Calculated properties

compound & symmetry & case & functional & remark & result \\
\hline
gaseous W(C2H4)(CO)5 & - & name: pentacarbonyl(ethylene)tungsten & r²SCAN-D4//ωB97X-D3(BJ) & not checked against measurements & adiabatic electron affinity (optimised anion fragmented but still loosely held together) 1.03 eV; VDE (anion optimizes to a loose complex of fragments) 2.31 eV \\
zinc-blende AlP & F-43m & Au on Al's site & r²SCAN with HSE06 band edges & - & no-phonon line energy for electron trapping by the defect in charge state 0 1.16 eV; Franck-Condon shift d$_{FC}$ for capture of an electron by a center of charge 0 0.21 eV; mean phonon energy ħω for electron capture at q = 0 40 meV; Huang–Rhys factor S (lower bound, electron capture, q = 0) 5.3; classical electron capture barrier for charge state 0 1.03 eV; spectral width of the emission at T = 300 K (e⁻ capture, initial q = 0) 0.27 eV \\
adsorbate-free Ti(0001) surface & - & ordered monolayer of the amine C4H11N (R-NH2 → RNH2*, R = butyl), 2-molecule cell, 3.85 molecules/nm² & rev-vdW-DF2 & not checked against measurements; r2SCAN+rVV10's magnetism here may be an artefact & bare-substrate work function 4.58 eV \\
CH$_{3}$CH(CH$_{3}$)NC(CH$_{2}$)NCH(CH$_{2}$)CH$_{2}$/NiSi(010) (Ni/Si-terminated, axis convention b < a < c) & - & - & rev-vdW-DF2 & this method missed its lab check & formation energy relative to CH$_{4}$(g), NH$_{3}$(g) and H$_{2}$(g) 5.46 eV \\
elementary step *CH$_{3}$CH$_{2}$CH$_{2}$CH$_{2}$ → *CH$_{3}$CH$_{2}$CH$_{2}$CH + *H on tetragonal-phase MoSi$_{2}$(110) with mixed Mo/Si termination & - & - & optB88-vdW//rev-vdW-DF2 & the same calculation in rev-vdW-DF2 missed its lab check & activation barrier relative to the adsorbed reactant 0.72 eV \\
beta-Si3N4 & P63/m & Pb on Si's site, neutral, averaged over directions & r²SCAN + T-matrix and Boltzmann transport & this method missed its lab check; this method makes the pure crystal's conductivity far too high; a defect's relative effect may be much too large & critical defect density n$_{c}$ for a 10% loss of lattice thermal conductivity (LTC) at 300 K 1.3e+18 per cm³; critical defect density n$_{c}$ for a 50% loss of lattice thermal conductivity (LTC) at 300 K 2.4e+19 per cm³ \\
titanium interfacial diffusion at the coincidence-lattice interface of Cu(111) against Si$_{3}$N$_{4}$(0001) in its β phase & - & commensurate 9:1 interface supercell, rotated 0°, Si$_{3}$N$_{4}$ strained -0.3%/-0.3% & RPBE & the same calculation in r2SCAN missed its lab check; an idealized interface & activation energy for diffusion along [$\bar{1}$01] (including any defect formation energy) 1.29 eV; activation energy for diffusion along [1$\bar{2}$1] (including any defect formation energy) 1.29 eV \\
gaseous Pt(allyl)2 & - & name: bis(allyl)platinum & G0W0@ωB97X-D3(BJ)//ωB97X-D3(BJ) & not checked against measurements & binding energy of occupied level 1 counted down from the HOMO, degenerate levels counted once 7.8 eV; binding energy of occupied level 2 counted down from the HOMO, degenerate levels counted once 8.5 eV; binding energy of occupied level 3 counted down from the HOMO, degenerate levels counted once 8.9 eV; binding energy of occupied level 4 counted down from the HOMO, degenerate levels counted once 9.3 eV; binding energy of occupied level 5 counted down from the HOMO, degenerate levels counted once 10.9 eV; binding energy of occupied level 6 counted down from the HOMO, degenerate levels counted once 11.0 eV \\
adsorbate-free Ni(111) surface & - & ordered monolayer of the phosphonic acid C10H6F17O3P (R-PO(OH)2 → RPO3H* + ½ H2, R = 1H,1H,2H,2H-perfluorodecyl) & rev-vdW-DF2 & this kind of calculation missed its lab check & surface coverage that minimizes the energy per molecule (out of 2.4, 2.75 and 3.21) 3.21 molecules/nm² \\
underdense amorphous InGaZnO$_{4}$ of density 5.53 g/cm³ & - & H atom (neighbours Zn at 1.58 Å (which has 2 O), Zn at 1.88 Å (4 O); nearest O at 2.47 and 2.62 Å) at an O vacancy with one H 2.3 Å away (charge 0; as H on metal; the missing O was bonded to 1 Ga and 2 Zn; the metals nearest to the vacant site are Ga at 1.6 Å, Zn at 2.0 Å, Zn at 2.7 Å, Ga at 3.0 Å and Ga at 3.7 Å) & r2SCAN & not checked against measurements; a learned potential made the glass; the structure isn't a minimum in HSE06; it may ionize in a larger cell; this form is never the stable one in HSE06 & A$_{iso}$(¹H) 220 MHz; smallest-magnitude principal value of the ¹H hyperfine tensor 216 MHz; ¹H A-tensor principal value (middle by absolute value) 219 MHz; ¹H HFCC (largest-magnitude principal component) 225 MHz \\
CH2CH2I adsorbed on Rh(111) precovered with 1.9 (Cp) per nm² & - & 1.57 nm² cell & rev-vdW-DF2 & this method missed its lab check on clean surfaces; an adsorbed state may be short-lived & formation energy relative to CH$_{4}$(g), HI(g) and H$_{2}$(g) 0.73 eV \\
Mo & Im-3m & interstitial I, under 1 bar of I2, if no compound forms & r²SCAN+rVV10 on rescaled r²SCAN geometries & not checked against measurements; the small cell strains the interstitial, raising its energy & log10 of the iodine solubility (atoms per host atom) at 100 °C -152.3; log10 of the iodine solubility (atoms per host atom) at 400 °C -86.3; log10 of the iodine solubility (atoms per host atom) at 800 °C -55.7 \\
aqueous conversion of [Ba(H2O)9]²⁺ (tricapped trigonal prismatic, singlet) to [Ba(H2O)8]²⁺ (square antiprismatic, singlet) & - & water in the balanced reaction taken as liquid & LC-ωPBE-D3(BJ)/SMD//B3LYP-D4 with no outer waters & not checked against measurements & Gibbs energy change under standard-state conditions at 25 °C -4.7 kJ mol⁻¹ \\
monoclinic HfO$_{2}$ & P2$_{1}$/c, #14 & vacancy–tungsten defect pair (VHf–WHf), charge -1, spin 1/2, about C1 symmetry, nucleus: Hf with 7 O at 2.05 to 2.21 Å, 2.11 Å from the atom with the most spin & DD-PBE0 on HSE06 geometries & this charge is never the stable one & spin-up minus spin-down electron count in the atom's Voronoi cell -0.013 electrons \\
cubic Y$_{2}$O$_{3}$ & Ia$\bar{3}$, #206 & germanium–fluorine defect pair (GeY–FO), energetically preferred configuration in each charge state & HSE06 & not checked against measurements & V$_{rel}$ (q = +2, E$_{F}$ = VBM) -8.4 Å3; charge-state +2 relaxation volume, Fermi level pinned to the conduction band edge 0.8 Å3; minimum dE_f/dε over defect orientations for biaxial tensile strain in the (001) plane, q = +2, E$_{F}$ at the VBM 55 meV/%; largest (most positive) strain derivative of the formation energy among defect orientations, (001) biaxial tension, charge state +2, Fermi level at the valence band maximum 94 meV/%; lowest slope of formation energy vs. tensile strain among defect orientations, uniaxial stress along [110], charge +2, Fermi level at the valence band maximum 4 meV/%; strain coefficient of the formation energy (tension positive) for uniaxial loading along [110] with free lateral relaxation, most positive over orientations, charge +2, Fermi level at E$_{V}$ 46 meV/% \\
(101) surface of α-cristobalite SiO$_{2}$ with 4.9 Q³ silanols/nm² & - & band of the O-H stretch of weakly hydrogen-bonded OH bonded to Si (mixed with the O-H stretch of OH bonded to Si; one mode per cell) at the reacting site after the step B-O-H* + HfCl4 → B-O-HfCl3* + HCl (earlier: BCl3 binds at O-H and loses Cl as HCl, then H2O replaces the grafted group's Cl with OH, releasing HCl (twice)), slab model with a cell area of 1.6 nm² & rev-vdW-DF2 & the product may have lower forms & d$_{avg}$ of the bonds involved in the stretching mode 0.976 angstrom \\